At the r2SCAN level, amorphous Mg0.5Sr0.5O0.61N0.26 on GaN (remark: a learned potential made the glass) shows an insulator's high-frequency relative permittivity ε_∞ of 4.019.
At the r2SCAN with HSE06 band edges level, a nitrogen-site vacancy in triclinic SrMoN₃ in P1 (1a site (0.65, 0.38, 0.68), in equilibrium with the host's decomposition products) (remark: further charges may be stable) shows a formation energy E_f of the defect with charge +2 for a Fermi level at the top of the valence band of -1.65 eV.
At the GW (G₀W₀@r2SCAN) level, 2H-YCuO₂ in P6₃/mmc shows a calculated band gap of 4.23 eV. Experiment gives YCuO2 (phase not stated) an optical gap of 3.5 eV.
At the r2SCAN + spin-orbit coupling level, orthorhombic CoTi₆N₄ in Cmcm shows a Co orbital moment for magnetization along the a axis of 0.024 μ_B and a local orbital moment on Co for spin quantisation along the c axis of 0.026 μ_B.